Crystal  System  Method  Remark  O 1s binding energy shift in the initial-state approximation, relative to the O mean in the pristine film [eV]  Initial-state oxygen 1s core-electron binding energy minus that of the same atom without the defect [eV]
amorphous InGaZnO4  O atom (bonded to 1 In, 2 Ga and 1 Zn; to 1 In and 2 Ga without the defect; 3.48 Å from the defect) at an O vacancy holding two H (charge +2; as one H on metal and a hydroxyl; the missing O was bonded to 1 In and 2 Ga; nearest metals Ga at 1.9 Å, Ga at 2.1 Å, In at 2.3 Å, Zn at 2.9 Å and Zn at 3.1 Å)  r²SCAN  not checked against measurements; a learned potential made the glass; includes a lasting rearrangement of the glass; without the cell's charged background, about 0.2 eV higher per unit of positive charge; with the core hole its sign may differ  0.12  -0.42